First-principles data

At the PET-MAD-S 1.6 (machine-learned potential) level, HfIr₂Cu (space group P4/mmm, No. 123) shows a C44 of 115.9 GPa, an isotropic Poisson ratio (VRH) of 0.331, a longitudinal wave speed c_L in a polycrystal of 4.527 km/s, an isotropic aggregate V_S of 2.274 km/s and a Debye characteristic temperature from elastic data of 307.8 K.

According to MACE-MPA-0 (machine-learned potential), Hf₃Cr₂C₂N₃ (space group R3m, No. 160) has a C44 of 156.3 GPa, an isotropic Poisson ratio (VRH) of 0.238, a longitudinal wave speed c_L in a polycrystal of 6.265 km/s, an isotropic aggregate V_S of 3.671 km/s and a Debye characteristic temperature from elastic data of 552.2 K.

At the MACE-MPA-0 (machine-learned potential) level, Mg₂PbS₃ (space group P3̄m1, No. 164) shows a C44 of 41.63 GPa, an isotropic Poisson ratio (VRH) of 0.264, a longitudinal wave speed c_L in a polycrystal of 4.910 km/s, an isotropic aggregate V_S of 2.782 km/s and a Debye characteristic temperature from elastic data of 334.8 K.

According to PET-OMAD-S (machine-learned potential), CaAu4Pt2 (space group I4/mmm) has a C44 of 31.32 GPa, an isotropic Poisson ratio (VRH) of 0.376, a longitudinal wave speed c_L in a polycrystal of 3.602 km/s, an isotropic aggregate V_S of 1.605 km/s and a Debye characteristic temperature from elastic data of 205.4 K.

According to EAM (force field), Co3Pt2Ni3 (space group R3m) has a C44 of 54.20 GPa, an isotropic Poisson ratio (VRH) of 0.356, a longitudinal wave speed c_L in a polycrystal of 4.495 km/s, an isotropic aggregate V_S of 2.127 km/s and a Debye characteristic temperature from elastic data of 311.8 K.

At the SevenNet-l3i5 (machine-learned potential) level, Cs2LiCoF6 (space group P-3m1) shows a C44 of 3.79 GPa, an isotropic Poisson ratio (VRH) of 0.332, a longitudinal wave speed c_L in a polycrystal of 2.894 km/s, an isotropic aggregate V_S of 1.452 km/s and a Debye characteristic temperature from elastic data of 186.2 K.

According to SevenNet-l3i5 (machine-learned potential), La₂Mn₃ZnGe₄ (space group P4̄m2, No. 115) has a C44 of 37.26 GPa, an isotropic Poisson ratio (VRH) of 0.298, a longitudinal wave speed c_L in a polycrystal of 4.034 km/s, an isotropic aggregate V_S of 2.162 km/s and a Debye characteristic temperature from elastic data of 269.7 K.

At the PET-OMat-S (machine-learned potential) level, LuCuAl₄Ge₂ (space group R3̄m, No. 166) shows a C44 of 43.38 GPa, an isotropic Poisson ratio (VRH) of 0.274, a longitudinal wave speed c_L in a polycrystal of 5.066 km/s, an isotropic aggregate V_S of 2.828 km/s and a Debye characteristic temperature from elastic data of 353.0 K.

According to HSE06, Sc₃Al (space group Pm3̄m, No. 221) has a C44 of 55.08 GPa, an isotropic Poisson ratio (VRH) of 0.227, a longitudinal wave speed c_L in a polycrystal of 6.408 km/s, an isotropic aggregate V_S of 3.808 km/s and a Debye characteristic temperature from elastic data of 448.0 K.

At the PET-OMat-S (machine-learned potential) level, Cr5AlSi4 (space group P4/mmm) shows a C44 of 33.94 GPa, an isotropic Poisson ratio (VRH) of 0.378, a longitudinal wave speed c_L in a polycrystal of 5.742 km/s, an isotropic aggregate V_S of 2.545 km/s and a Debye characteristic temperature from elastic data of 368.9 K.

According to MACE-MPA-0+D3(BJ) (machine-learned potential), CdCu₂I₄ (space group I4̄2m, No. 121) has a C44 of 13.19 GPa, an isotropic Poisson ratio (VRH) of 0.321, a longitudinal wave speed c_L in a polycrystal of 2.487 km/s, an isotropic aggregate V_S of 1.278 km/s and a Debye characteristic temperature from elastic data of 134.3 K.

According to SevenNet-l3i5 (machine-learned potential), Hf₃Sc₃Ru₄Ir₂ (space group P4/mmm, No. 123) has a C44 of 42.76 GPa, an isotropic Poisson ratio (VRH) of 0.383, a longitudinal wave speed c_L in a polycrystal of 4.665 km/s, an isotropic aggregate V_S of 2.033 km/s and a Debye characteristic temperature from elastic data of 266.5 K.

At the r2SCAN level, TaPt₃ (space group Pm3̄m, No. 221) shows a C44 of 68.63 GPa, an isotropic Poisson ratio (VRH) of 0.383, a longitudinal wave speed c_L in a polycrystal of 4.332 km/s, an isotropic aggregate V_S of 1.889 km/s and a Debye characteristic temperature from elastic data of 253.7 K.

At the PET-OMat-S (machine-learned potential) level, NbSn4 (space group I-42m) shows a C44 of 36.02 GPa, a highest Γ-point phonon frequency of the simulation cell of 226.9 cm^-1, an isotropic Poisson ratio (VRH) of 0.317, a longitudinal wave speed c_L in a polycrystal of 3.727 km/s, an isotropic aggregate V_S of 1.930 km/s and a Debye characteristic temperature from elastic data of 217.1 K.

At the PET-OMAD-S (machine-learned potential) level, Ag12CuIn3 (space group P4/mmm) shows a C44 of 39.96 GPa, an isotropic Poisson ratio (VRH) of 0.379, a longitudinal wave speed c_L in a polycrystal of 3.650 km/s, an isotropic aggregate V_S of 1.612 km/s and a Debye characteristic temperature from elastic data of 210.2 K.

According to r2SCAN, MoZn₄Cd₂ (space group I4/mmm, No. 139) has a C44 of 63.73 GPa, an isotropic Poisson ratio (VRH) of 0.295, a longitudinal wave speed c_L in a polycrystal of 4.496 km/s, an isotropic aggregate V_S of 2.422 km/s and a Debye characteristic temperature from elastic data of 308.6 K.

At the SevenNet-0 (machine-learned potential) level, CsLaSn2O6 (space group P4/mmm) shows a C44 of 74.97 GPa, an isotropic Poisson ratio (VRH) of 0.265, a longitudinal wave speed c_L in a polycrystal of 5.862 km/s, an isotropic aggregate V_S of 3.316 km/s and a Debye characteristic temperature from elastic data of 451.9 K.

According to MACE-MPA-0 (machine-learned potential), Sc₂FeAl₄Ge₂ (space group I4/mmm, No. 139) has a C44 of 44.70 GPa, an isotropic Poisson ratio (VRH) of 0.259, a longitudinal wave speed c_L in a polycrystal of 6.334 km/s, an isotropic aggregate V_S of 3.611 km/s and a Debye characteristic temperature from elastic data of 463.3 K.

At the MACE-MPA-0 (machine-learned potential) level, ScSnO (space group P4/nmm) shows a C44 of 12.43 GPa, an isotropic Poisson ratio (VRH) of 0.290, a longitudinal wave speed c_L in a polycrystal of 4.251 km/s, an isotropic aggregate V_S of 2.313 km/s and a Debye characteristic temperature from elastic data of 291.5 K.

According to MACE-MPA-0 (machine-learned potential), Ta₄MoFe₃ (space group I4/mmm, No. 139) has a C44 of 74.29 GPa, an isotropic Poisson ratio (VRH) of 0.334, a longitudinal wave speed c_L in a polycrystal of 4.953 km/s, an isotropic aggregate V_S of 2.474 km/s and a Debye characteristic temperature from elastic data of 334.5 K.

At the r2SCAN level, SrTlO₆I (space group P312, No. 149) shows a C44 of 36.11 GPa, an isotropic Poisson ratio (VRH) of 0.317, a longitudinal wave speed c_L in a polycrystal of 4.625 km/s, an isotropic aggregate V_S of 2.395 km/s and a Debye characteristic temperature from elastic data of 321.3 K.

At the PET-OMat-S (machine-learned potential) level, KTlMnSnI6 (space group R3) shows a C44 of 6.23 GPa, an isotropic Poisson ratio (VRH) of 0.357, a longitudinal wave speed c_L in a polycrystal of 2.287 km/s, an isotropic aggregate V_S of 1.078 km/s and a Debye characteristic temperature from elastic data of 104.0 K.

At the PET-OMAD-S (machine-learned potential) level, YTi₃N₄ (space group P6₃/mmc, No. 194) shows a C44 of 167.8 GPa, an isotropic Poisson ratio (VRH) of 0.243, a longitudinal wave speed c_L in a polycrystal of 8.545 km/s, an isotropic aggregate V_S of 4.980 km/s and a Debye characteristic temperature from elastic data of 756.2 K.

According to PET-OMAD-S (machine-learned potential), Cs₂ScCl₅ (space group P4/mmm, No. 123) has a C44 of 6.04 GPa, an isotropic Poisson ratio (VRH) of 0.251, a longitudinal wave speed c_L in a polycrystal of 2.677 km/s, an isotropic aggregate V_S of 1.544 km/s and a Debye characteristic temperature from elastic data of 157.5 K.

According to SevenNet-l3i5 (machine-learned potential), LuZnGe (space group P6₃/mmc, No. 194) has a C44 of 29.01 GPa, an isotropic Poisson ratio (VRH) of 0.331, a longitudinal wave speed c_L in a polycrystal of 3.487 km/s, an isotropic aggregate V_S of 1.754 km/s and a Debye characteristic temperature from elastic data of 217.9 K.

According to r2SCAN, Cs₂NbVS₄ (space group P6̄m2, No. 187) has a C44 of 39.59 GPa, an isotropic Poisson ratio (VRH) of 0.234, a longitudinal wave speed c_L in a polycrystal of 5.087 km/s, an isotropic aggregate V_S of 2.996 km/s and a Debye characteristic temperature from elastic data of 352.6 K.

According to SevenNet-l3i5 (machine-learned potential), PtPd₃Ga₄ (space group R3, No. 146) has a C44 of 22.96 GPa, an isotropic Poisson ratio (VRH) of 0.410, a longitudinal wave speed c_L in a polycrystal of 3.849 km/s, an isotropic aggregate V_S of 1.505 km/s and a Debye characteristic temperature from elastic data of 204.8 K.

At the MACE-MPA-0 (machine-learned potential) level, Sc2CoPb (space group P4/mmm) shows a C44 of 24.10 GPa, an isotropic Poisson ratio (VRH) of 0.317, a longitudinal wave speed c_L in a polycrystal of 3.921 km/s, an isotropic aggregate V_S of 2.030 km/s and a Debye characteristic temperature from elastic data of 250.1 K.

At the EAM (force field) level, iron palladium (space group R3̄m, No. 166) shows a C44 of 46.02 GPa, an isotropic Poisson ratio (VRH) of 0.361, a longitudinal wave speed c_L in a polycrystal of 4.888 km/s, an isotropic aggregate V_S of 2.282 km/s and a Debye characteristic temperature from elastic data of 323.1 K.

At the PET-OMat-S (machine-learned potential) level, LaFeGa₅ (space group P4/mmm, No. 123) (remark: not the ground state) shows a C44 of 53.67 GPa, an isotropic Poisson ratio (VRH) of 0.221, a longitudinal wave speed c_L in a polycrystal of 4.548 km/s, an isotropic aggregate V_S of 2.722 km/s and a Debye characteristic temperature from elastic data of 335.5 K.

According to MACE-MPA-0 (machine-learned potential), VPt (space group P4/mmm, No. 123) has a C44 of 143.2 GPa, an isotropic Poisson ratio (VRH) of 0.279, a longitudinal wave speed c_L in a polycrystal of 5.326 km/s, an isotropic aggregate V_S of 2.949 km/s and a Debye characteristic temperature from elastic data of 403.4 K.

At the MACE-MPA-0 (machine-learned potential) level, Ir₈Ga (space group I4/mmm, No. 139) shows a C44 of 184.5 GPa, an isotropic Poisson ratio (VRH) of 0.313, a longitudinal wave speed c_L in a polycrystal of 5.303 km/s, an isotropic aggregate V_S of 2.766 km/s and a Debye characteristic temperature from elastic data of 378.4 K.